DFT results

When a sheet of WTe2 (+0.8% biaxial strain in its plane) is calculated with CHGNet 0.3.0 (machine-learned potential), the strain energy is 0.827 meV atom⁻¹ and the mean in-plane 2D stress (positive = tensile) is 0.408 N/m.
We ran r²SCAN+D3(BJ) on Ga$_{2}$S$_{2}$Te in I4$_{1}$md ((001) biaxial strain, ε = +3.6%) (remark: doubtful) and found that its hole eff. mass (directional harmonic avg.) is 2.066 m0.
When yttrium monoaluminate in P6$_{3}$/mmc (at the lattice parameters of InAlO$_{3}$) is calculated with r2SCAN meta-GGA, the hole eff. mass (directional harmonic avg.) is 1.254 m0.
We ran DFT (PBE) on Zn$_{2}$CdS$_{3}$ in P3m1 and found that its crystallographic density D$_{x}$ is 4.250 g cm⁻³, its ⟨d$_{NN}$⟩ is 2.387 Å, its a is 3.955 Å, its unit cell dimension c is 9.789 Å and its ⟨d⟩ from the S site to its 4 NNs is 2.433 Å.